Simulation summary

formula	space group	theory	heat of formation [eV/atom]
N₂TiZn	I4̄2d, No. 122	PET-OMat-S (machine-learned potential)	-0.90
Al₃PbTa₂	Fmmm, No. 69	optB88-vdW	0.17